First-principles data

1. MgHgZnTe3 [C2221, #20]: PBE conduction-band effective mass 0.09 m0
2. W2Se3S [R3m, #160]: LDA (remark: doubtful: it includes the strain energy of another functional's geometry) ΔE vs. Cm order 0.117 meV per atom
3. AuCuSn2 [R-3, #148], biaxially strained by +1% in the (0001) plane: PBE+D3(BJ) electronic density of states near the Fermi level (within about 0.4 eV) 0.325 states/eV per atom
4. Sn3GeO4 [Cm, #8]: r2SCAN0 theoretical VBM–CBM gap 3.11 eV
5. Y2GaAlN4 [P2/m, #10]: GW (G0W0 from PBE) theoretical smallest direct gap 1.774 eV
6. SnGeSiO6 [P2, #3]: rigid-ion Morse (force field) (remark: without LO-TO splitting) ω_max(Γ) 1050 1/cm
7. Mg4GeSiO8 [P3m1, #156], biaxially strained by +3% in the (0001) plane: LDA strain energy Es 12.75 meV per atom, mean in-plane stress (negative in compression) 6.148 GPa
8. Fe3CoPtNi [P4mm, #99], biaxially strained by +1% in the (001) plane: r²SCAN theoretical VBM–CBM gap 0.00 eV
9. Cd6SeSTe4 [P3, #143], +1.2% [1-100] uniaxial strain: LDA strain energy Es 0.524 meV per atom, uniaxial stress σ (positive in tension) 0.511 GPa
10. Hf4TaC5 [R-3m, #166], biaxially strained by +1% in the (10-10) plane: PBEsol cell volume per atom 12.1 Å³/atom
11. MgNb2O6 [P42/mnm, #136], biaxially strained by -1% in the (001) plane: PBEsol cell length a 4.676 angstrom, lattice parameter c 9.211 angstrom, crystallographic density Dx 5.048 g cm⁻³, average nearest-neighbor distance ⟨dNN⟩ 1.984 angstrom, distance from niobium to the closest atom in its first coordination shell 1.973 angstrom, longest Nb bond length in the first coordination shell 1.988 angstrom [lab value: unstrained MgNb2O6 (magnocolumbite, Pbcn): density = 4.99 g/cm³]
12. SnGeSi2O8 [C2/m, #12]: PET-MAD-S 1.6 (machine-learned potential) bulk modulus B 259 GPa
13. GeSi3C3Sn [Pm, #6]: PET-OMat-S (machine-learned potential) lowest optical phonon frequency at Γ (imaginary shown as negative) 89.65 1/cm
14. InNiO3 [P4mm, #99], lattice parameters set to BiNiO3 values: PBE average nearest-neighbor distance ⟨dNN⟩ 1.978 angstrom, mean distance d_avg of the 4 nearest atoms from the In site 2.241 angstrom
15. CdZn4SSe4 [R3m, #160], -0.75% [0001] uniaxial strain: PBE cell volume per atom 24.0 Å³/atom
16. rock salt HfN [Fm-3m, #225]: LDA electronic density of states near the Fermi level (within about 0.2 eV) 0.308 states/eV per atom, Fermi velocity averaged over the Fermi surface 10.85 10⁵ m/s
17. WMoS3Se [P3m1, #156], biaxially strained by +1% in the (0001) plane: PBE+D3(BJ) cell volume per atom 18.2 Å³/atom
18. Hg6S5Te [P3m1]: PBEsol cell volume per atom 26.9 Å³/atom
19. Zn2SSe [P-4m2, #115]: PBEsol (remark: without LO-TO splitting) ω_max(Γ) 286 1/cm
20. ZnTlGaO4 [R3m, #160], biaxially strained by +1.5% in the (10-10) plane: PET-MAD-S 1.6+D3(BJ) (machine-learned potential) cell volume per atom 12.3 Å³/atom
21. K3TiF7 [P4/mbm, #127]: PET-MAD-S 1.6 (machine-learned potential) ΔHf -3.44 eV per atom
22. V6PdSi [Pm-3, #200]: PBE cell volume per atom 13.5 Å³/atom
23. Sn3S2Se [P-3m1, #164]: LDA ΔHf -0.45 eV per atom
24. Mn3Co3Ga2 [P-4m2]: revTPSS electronic density of states near the Fermi level (within about 0.2 eV) 0.794 states/eV per atom, spin polarization around the Fermi energy 2.40 %, maximum atom-resolved spin moment 2.987 Bohr magnetons
25. HfZrO4 [P-4m2, #115], +2.4% (100) biaxial strain, out-of-plane dimension fixed: PBE strain energy Es 12.67 meV per atom, mean in-plane stress (negative in compression) 7.139 GPa
26. 39R-SiC, biaxially strained by +1.5% in the (0001) plane: Tersoff (force field) strain energy Es 8.355 meV per atom, mean in-plane stress (negative in compression) 8.384 GPa
27. W3ReSe8 [P-6m2]: HSE06 net magnetization 0.08 μB per atom
28. GeTi3O8 [P312, #149], -4.5% strain along the [0001] axis, no transverse cell relaxation: LDA (remark: doubtful) directionally averaged hole effective mass (harmonic mean) 2.411 m0
29. Sr2HfTiO6 [Amm2, #38]: SevenNet-0 (machine-learned potential) GH 72.92 GPa, Hill-averaged Young's modulus 184.5 GPa, νH 0.265, longitudinal sound velocity vl (polycrystalline) 6.095 km s⁻¹, transverse acoustic velocity vT in polycrystalline form 3.446 km s⁻¹, θD^el 479.7 K
30. InGa2N3 [I-4m2], -1% biaxial strain in the (001) plane: PBEsol cell length a 3.250 angstrom, lattice parameter c 14.23 angstrom, crystallographic density Dx 6.546 g cm⁻³, average nearest-neighbor distance ⟨dNN⟩ 1.984 angstrom, distance from nitrogen to the closest atom in its first coordination shell 1.953 angstrom, longest N bond length in the first coordination shell 2.129 angstrom
31. Al3PAs2 [P3m1, #156], biaxially strained by +0.5% in the (0001) plane: PET-MAD-S 1.6 (machine-learned potential) strain energy Es 0.553 meV per atom, mean in-plane stress (negative in compression) 0.796 GPa
32. CrCoB2 [Amm2, #38]: PET-OMat-S (machine-learned potential) (remark: without LO-TO splitting) ω_max(Γ) 759 1/cm